According to PBE+D3(BJ), SnTe4V (space group #156) (magnetic moments reversed on every other (0001) plane) has an electronic density of states near the Fermi level (within about 0.4 eV) of 0.753 states/eV per atom, a max. atomic spin moment ms of 1.626 μB and an energy difference E − EFM (reference initialized as FM) of 0.15 meV per V atom. At the DFT (PBEsol) level, CeNi2Si2 (space group #139) (in the unit cell of CeNi2As2) shows an average distance from each atom to its closest neighbor of 2.495 angstrom and an average of the 5 shortest interatomic distances from the Si site of 2.388 angstrom.